{"formula": "InGaZnO4 (amorphous, low density, 4.75 g/cm³)", "case": "O atom (bonded to 1 In, 1 Ga and 1 Zn; 2.70 Å from the defect) at an O vacancy holding two H (charge +2; as one H on metal and a hydroxyl; the missing O was bonded to 2 In and 1 Zn; nearest metals In at 2.0 Å, Zn at 2.5 Å, Zn at 2.8 Å, Zn at 3.7 Å and Ga at 4.0 Å)", "xc": "r²SCAN", "remark": "such values missed their lab check; a learned potential made the glass; includes a lasting rearrangement of the glass", "quadrupole coupling C_Q of ¹⁷O [MHz]": 4.76, "field-gradient asymmetry η": 0.70}
{"formula": "amorphous SiO2 surface with 4.1 OH groups per nm²", "case": "band of the rock of CH3 bonded to N (the lower in wavenumber of 2 such; 4 modes per cell) at the reacting site after the step O-H* + Hf(NEtMe)4 → O-Hf(NEtMe)3* + HNEtMe, A_cell = 1.5 nm²", "xc": "r2SCAN+rVV10", "remark": "such values missed their lab check in r2SCAN+rVV10; one small patch, and a learned potential made the glass; the product may have lower forms", "harmonic wavenumber of the band's lowest mode [cm-1]": 1106, "harmonic wavenumber of the band's highest mode [cm-1]": 1130}
{"formula": "monoclinic HfO2", "sg": "P21/c", "case": "Mg_Hf-N_O pair, charge +2, spin 1/2, on the O site with 3 Hf at a mean 2.08 Å, about C1 symmetry, nucleus: N with 2 O at 1.31 to 1.36 Å, 1 Mg at 2.03 Å and 1 Hf at 2.61 Å, part of the defect and with the most spin", "xc": "HSE", "isotropic ¹⁴N hyperfine coupling a [MHz]": 29.3, "axial ¹⁴N hyperfine coupling b (A∥ = a + 2b) [MHz]": 34.7, "quadrupole coupling eQVzz/h of ¹⁴N [MHz]": 4.84, "field-gradient asymmetry η": 0.27, "net spin on the atom (in its Voronoi cell) [electrons]": 0.563, "net s spin on the atom (in its PAW sphere) [electrons]": 0.017}
{"formula": "cubic Ru", "sg": "Fm-3m", "case": "carbon interstitial at a coherent twin boundary (CTB) lying on (111)", "xc": "RPBE on r2SCAN geometries", "remark": "not checked against measurements", "segregation energy (on the lowest site in the fault, negative if bound) [eV]": 0.794, "segregation energy (on the lowest site near the fault, negative if bound) [eV]": 0.057}